Calculated properties

Task: estimate the binary-encounter-Bethe (BEB) theory on G0W0 levels//ωB97X-D3(BJ) result for gaseous OsCl (name: osmium monochloride) (remark: not checked against measurements).
Answer: Maxwellian electron-impact ionization rate coefficient at T_e = 2 eV 8.2e-16 m³/s, Maxwellian electron-impact ionization rate coefficient at T_e = 3 eV 4.9e-15 m³/s, Maxwellian electron-impact ionization rate coefficient at T_e = 5 eV 2.4e-14 m³/s and Maxwellian electron-impact ionization rate coefficient at T_e = 10 eV 9.9e-14 m³/s